First-principles data

Crystal & System & Theory & Remark & Fermi-referenced Ir 4f7/2 XPS binding energy calibrated to a single measured peak [eV] & Iridium 4f7/2 core-electron binding energy shift (ΔCEBE) from the same level in the substrate [eV] & Initial-state contribution to the Ir 4f7/2 core-level shift relative to the substrate peak [eV] & Core-hole screening contribution to the Ir 4f7/2 BE shift relative to the substrate signal [eV] \\
\hline
clean Ir(111) surface & surface Ir atom (bonded to 9 Ir, and to N of the adsorbate; 0.1 Å above the adsorbate-free surface's top heavy atom) beside intact adsorbed pyridine, coverage 0.98 per nm² & r2SCAN ΔSCF on r2SCAN+rVV10 geometries & its lab check passed, but had no case like this & 60.50 & -0.31 & -0.36 & 0.05 \\